crystal	case	theory	remark	segregation energy from the film center, negative if favorable [eV per Mg]
substrate-free HfO₂ film 6 cation layers thick, cut parallel to the (1̄11) plane of the monoclinic P21/c crystal	1 substitutional Mg (Hf site, second cation layer) and 1 V_O per 44 Å² supercell, clean slab	r²SCAN on r²SCAN+rVV10 geometries	the same calculation in r2SCAN+rVV10 missed its lab check; includes a move of the O vacancy to the surface	-0.673